Simulation summary

hydroxylated monoclinic HfO2(001), with 7.6 bridging OH per nm², reaction O-H* + TaCl5 → O-TaCl4* + HCl (first ligand exchange), 1.06 nm² cell by RPBE//r2SCAN+rVV10 (remark: not checked against measurements) → reactant adsorption energy (negative if bound) 0.08 eV, overall reaction energy at the best site found, separated reactants to separated products -0.39 eV
cubic Y2O3 (Ia-3), point defect Ge_i, at the global minimum of its migration energy profile by HSE06 (remark: not checked against measurements) → Ω_rel for q = +4 with EF at the valence-band maximum 23.3 Å³, relaxation volume in charge state +4 with the Fermi level at the conduction band minimum 41.9 Å³
ZnInGaO4 (R3m), interstitial Fe, ordered model, charge +3, 5 unpaired electrons, no free-carrier scattering, 1e20 defects/cm³, 300 K, relaxation-time approximation by r2SCAN + T-matrix and Boltzmann transport (remark: this method missed its lab check on dopants that give free carriers; the defect's scattering is probably a little low; leaves out scattering by the defect's spin or reorientation; the real, disordered material conducts heat much less well) → cut-off frequency below which phonon modes account for 50% of the lattice heat conduction 1.2 THz, Λph at 50% cumulative κph 350 nm
amorphous SiO2 with 4.1 Si-CH3 per nm², reaction MoCl5 → MoCl4(CH3)* + Cl* (in which the surface's Si-C bond parts, with what it took from the surface in brackets), 1.45 nm² cell by rev-vdW-DF2//r2SCAN+rVV10 (remark: not checked against measurements; may include the release of crowding strain; one patch of a glass that a learned potential made; the slab may have a lower form) → reaction energy to the adsorbed products, relative to the separated reactants -0.32 eV
nitrogen substituting for oxygen in amorphous indium gallium zinc oxide (In:Ga:Zn = 1:1:4), n-type limit (EF at the CBM), ½N2 and ½O2 reservoirs, O site with pre-defect bonds Zn–O 1.91, 1.95, 1.96 Å and In–O 2.18 Å by r2SCAN (remark: a learned potential made the glass; not checked against measurements, and a related check on crystals missed; a single hole may be bound too weakly; one site in one model) → defect formation energy E^f[X^q] for q = 0 4.75 eV
Σ51 (551)[1-10] symmetric tilt grain boundary in diamond-cubic Si by r2SCAN → largest interstitial site radius, taken to the nearest atomic centre rather than the atom's surface 2.72 Å
unmodified gold (111), ordered monolayer of the thiol C2H6S (R-SH → RS* + ½ H2, R = ethyl), packing density 3.92 molecules/nm², 2 per supercell by optB88-vdW on rev-vdW-DF2 geometries (remark: not checked against measurements; noisy by about 0.05 eV; without the herringbone reconstruction) → Φ_bare 5.50 eV
bare Cu(111) slab, HfCl4 adsorbed on a full inhibitor layer of (dimethylamino)dimethyl(octyl)silane (bound by SiMe2(nOct)(NMe2) → SiC12H28N* + ½ H2; 1.3 per nm²), less one molecule per cell,, cell footprint 1.48 nm² by transition-state theory on optB88-vdW//r2SCAN+rVV10 (remark: not checked against measurements; with estimated vibrations) → kB T² d ln k_des/dT for molecular desorption at 250 °C 1.30 eV, base-10 logarithm of the rate constant for desorption of the intact molecule in s⁻¹ at 150 °C 1.4, base-10 logarithm of the rate constant for desorption of the intact molecule in s⁻¹ at 250 °C 4.3, base-10 logarithm of the rate constant for desorption of the intact molecule in s⁻¹ at 350 °C 6.3
full-Heusler LiIrGa2, grain-boundary-free, perfectly rough surfaces (p = 0), orientationally averaged by PBEsol + a Boltzmann size-effect model (remark: not checked against measurements; its bulk resistivity comes from a calculation that missed its lab check) → square-wire resistivity at 295 K and 5 nm linewidth 32.4 uOhm cm, square-wire resistivity at 295 K and 10 nm linewidth 24.3 uOhm cm, square-wire resistivity at 295 K and 20 nm linewidth 20.3 uOhm cm, square-wire resistivity at 295 K and 50 nm linewidth 18.1 uOhm cm
oxygen vacancy in amorphous In–Ga–Zn–O (In:Ga:Zn = 2:1:1) by r2SCAN (remark: a learned potential made the glass; not checked against measurements; the RPA puts such levels lower in energy; some of its traps are shallow in r2SCAN, and may ionise in a larger cell) → spread (1σ) of the +2/0 defect transition level over sites 0.34 eV, σ of ε(+2/0) over sites, after any downhill hop at each charge 0.30 eV, σ of the (+2/0) transition level over sites, same site for both charge states 0.28 eV
reaction MoBr2* + H* → MoBr* + HBr* on the Mo(110) surface by optB88-vdW//rev-vdW-DF2 (remark: the same calculation in rev-vdW-DF2 missed its lab check; probably too high; only an estimate, as no saddle converged; the top lies below the separated reactants or products) → activation barrier with respect to the separately adsorbed reactants 2.31 eV
the gas-phase ion-pair formation e⁻ + BMe(OEt) → B(OEt)⁺ + CH3⁻ + e⁻ by B2GP-PLYP-D3(BJ)//ωB97X-D3(BJ) (remark: not checked against measurements) → thermodynamic energy threshold E_thr at 0 K 11.04 eV
2H-AlN, aluminum monovacancy (V_Al), q = -3, w/o free-carrier scattering, directional avg. by HSE06 (partly with r2SCAN force constants) + T-matrix and Boltzmann transport (remark: the same calculation in r2SCAN missed its lab check on dopants that give free carriers; the defect's scattering is probably a little low; a lower structure may have been missed; this charge state may not be the stable one) → defect density required to reduce the lattice thermal conductivity by 10% at room temperature 4.5e+18 cm⁻³, defect density required to reduce the lattice thermal conductivity by 50% at room temperature 5.8e+19 cm⁻³
(0001)-oriented β-Si3N4 with 6.0 NH2 and 6.0 NH surface species per nm², band of the antisymmetric N-H stretch of NH2 bonded to Si (one mode per cell) at the reacting site before the step N-HfCl3* + NH3 → N-HfCl2(NH2)* + HCl (earlier: HfCl4 binds at N-H and loses Cl as HCl), cell covering 1.5 square nanometres by r2SCAN+rVV10 → ⟨d⟩ of the stretching bonds 1.008 Å, longitudinal Cartesian force constant between the bonded atoms 43.1 eV/Å²
bare Ru(0001), reaction [C4H9S]* + HfCp(OMe)3 → OMe* + [C4H9S]Hf(C5H5)(OMe)2 (HfCp(OMe)3 = (cyclopentadienyl)trimethoxohafnium) at a full inhibitor layer of butanethiol (bound by BuSH → C4H9S* + ½ H2; 5.7 per nm²), less one molecule per cell,, 1.57 nm² cell by rev-vdW-DF2//r2SCAN+rVV10 (remark: not checked against measurements; from a constrained structure, not a true saddle; the true top may be higher) → transition-state energy relative to the separated reactants 2.67 eV, activation energy from the adsorbed state 3.21 eV
a-Ta2O5 slab with 4.7 surface OH per nm², reaction O-H* + Hf(MeCp)2Me(OMe) → O-Hf(MeCp)2Me* + MeOH (Hf(MeCp)2Me(OMe) = methoxo(methyl)bis(methylcyclopentadienyl)hafnium), lateral cell area 1.27 nm², under 10 Pa of gas by transition-state theory on HSE06-D3(BJ)//r2SCAN+rVV10 (remark: r2SCAN+rVV10 missed its lab check on sticking probabilities; one patch of a glass that a learned potential made; the adsorbed molecule has a nearly broken bond; the slab has a lower form; with estimated vibrations) → log10(net TOF / s⁻¹) at 150 °C, without competing reactions 4.1, log10(net TOF / s⁻¹) at 250 °C, without competing reactions 4.1, log10(net TOF / s⁻¹) at 350 °C, without competing reactions 4.0, log10(net TOF / s⁻¹) at 450 °C, without competing reactions 3.9